According to a mean-field microkinetic model on optB88-vdW//rev-vdW-DF2 (worse than guessing on published processes), two-step ruthenium thermal ALD on a Ru(0001) substrate with a RuOF₄–AlH₃(N(CH₃)₃) pulse sequence (doses: 10 Pa for 2 s then 100 Pa for 10 s, with 5 s purges) (remark: this model missed its lab check; no growth of Ru, with solid Al2O3 favoured; that may be false, as this functional puts deposition too far uphill; the co-reactant alone keeps depositing its own metal) has a net Ru growth per cycle (100 °C) of 0.00 atoms/nm² and a net Ru growth per cycle (200 °C) of 0.00 atoms/nm².